Calculated properties

With r2SCAN, we obtain for HfTi2O(130) surface (Cmmm) a work function of 4.38 eV.

With r2SCAN, we obtain for Mg6O5(O2) (P4/mmm) a ΔH_f of -2.57 eV per atom.

With r2SCAN, we obtain for Y4O4(O2)F2 (C2/m) a mass density of 5.22 g/cm3 and a cohesive energy of 6.66 eV per atom.

Calculations on ScAu2In(112) surface (Cmcm) (slab: large) with BEEF-vdW, on RPBE's structures yield a H adsorption energy (BEEF-vdW) of 0.01 eV, a S adsorption energy (BEEF-vdW) of -1.56 eV and a BEEF-vdW adsorption energy of H relative to that of S of 1.58 eV.

Calculations on ordered In0.25Al0.75Sb (I-42m) with HSE06+D3 yield a ΔH_f of -0.16 eV per atom.

Calculations on Ti12GeW2O32 (C2) with G₀W₀@r²SCAN yield a theoretical E_g^QP (G₀W₀) of 3.94 eV.

Calculations on Mg2PtO4 (I-42d) with r2SCAN yield a magnetic moment per atom of 0.00 μB per atom.

With r2SCAN, we obtain for CuAl(001) surface (P2/m) a work function of 4.55 eV.

With r2SCAN, we obtain for RhIrP(110) surface (F-43m) (remark: on (110), O next to Ir and Rh, H to Ir) an energy barrier for dissociating gaseous H2O on the surface (r²SCAN) of 0.10 eV, an E_a(H2O* dissociation, r2SCAN) of 0.59 eV and a transition-state energy E_TS for dissociative adsorption of H2O (r²SCAN) of 0.1 eV.

Calculations on BaPbO2 (C2/c) with r2SCAN yield a mass density of 7.80 g/cm3, an E_compound − E_competing phases of 57 meV atom⁻¹ and a cohesive energy of 4.65 eV per atom.

With r2SCAN, we obtain for BaLaPd2 (Pmmn) a surface energy of the most stable facet and termination of 0.25 J m-2 and a work function ϕ of the energetically favoured termination of the easiest-to-form crystal face of 1.88 eV.

With r²SCAN+rVV10, we obtain for LiSr3AlAs2Se2 (P2/m) a magnetic moment per atom of 0.00 μB per atom.

With r2SCAN, we obtain for Sc2Os (I4/mcm) an average volume per atom of 20.0 A^3/atom.

With HSE06, we obtain for Mg31Zn8RuO40 (P4/m) a theoretical E_g of 2.95 eV.

With LDA, we obtain for ordered Ba0.25Ca1.75N (P2_1/m) a ΔH_f of -0.92 eV per atom.

With DD-r²SCANH, we obtain for Er2O2(CN2) (P-3m1) (remark: 4f levels left out) a theoretical E_g of 6.23 eV.